Computed values

[ωB97M-V//ωB97X-D3(BJ)] SiFBr⁺ → SiBr⁺ + F (gas phase) (remark: not checked against measurements): dissociation energy at 0 K = 3.56 eV
[ωB97M-V//ωB97X-D3(BJ)] gas-phase dissociation FeH2(CO)4⁺ (rearranged) → FeH2(CO)3 + CO⁺ (remark: not checked against measurements; a ground state's spin is unsure): dissociation energy at 0 K = 8.44 eV
[ωB97M-V//ωB97X-D3(BJ)] the gas-phase dissociation InCl2(PH3)⁻ → InCl2⁻ + PH3 (remark: not checked against measurements): dissociation energy at 0 K = 0.16 eV
[ωB97M-V//ωB97X-D3(BJ)] PHCl2⁺ → PCl2⁺ + H (gas phase) (remark: not checked against measurements): dissociation energy at 0 K = 1.92 eV